| formula | case | functional | remark | shortest Ru–O bond length [angstrom] | largest bonded Ru–O distance [angstrom] | shortest bond length Ru-Ru (to the surface) [Å] | longest bond length Ru-Ru (to the surface) [Å] | height relative to the topmost heavy atom of the surface before adsorption [angstrom] |
|---|---|---|---|---|---|---|---|---|
| bare Ru(0001) surface | Ru atom (bonded to 5 O, and to 2 Ru of the surface) of intact adsorbed Ru(acac)3, coverage = 0.63/nm2 | r2SCAN+rVV10 | partly dissociated, with a bond stretched by over 18% | 1.98 | 2.12 | 2.62 | 2.63 | 2.2 |